Simulation summary

gas-phase dissociation CuCp(PH3) → CuCp + PH3 by r2SCAN-D4//ωB97X-D3(BJ) (remark: not checked against measurements) -> D_0 2.18 eV
cleavage of the GeI3–Br bond in gas-phase GeBrI3 by CCSD(T)//ωB97X-D3(BJ) (remark: not checked against measurements) -> D_0 2.92 eV